Simulation summary

formula & symmetry & functional & result \\
\hline
AlBa2CeS5 & Cmc2_1, no. 36 & r2SCAN+rVV10 shifted to the HSE06 gap & calculated onset above band gap 0.38 eV; onset of direct absorption at 10 per μm 5.37 eV; direct absorption at 589 nm 0.00 per μm; efficiency of an ideal solar cell 0.5 μm thick by direct absorption 4.1 % \\
Cr3V & P4/mmm, no. 123 & r²SCAN & site moments (V) -1.35 μB \\
Cs2PtHgH6 & P-3m1 & HSE & calculated band gap 3.25 eV \\
C13H8AgF3N2O3S2 & P-1, no. 2 & r2SCAN+rVV10 & electrons per atom (filled shells, Ag 4d) 9.8; band centre from the valence band top (filled shells, Ag 4d) -1.69 eV; electrons per atom (filled shells, C 2p) 2.7; band centre from the valence band top (filled shells, C 2p) -5.37 eV; electrons per atom (filled shells, O 2p) 4.8; band centre from the valence band top (filled shells, O 2p) -3.63 eV \\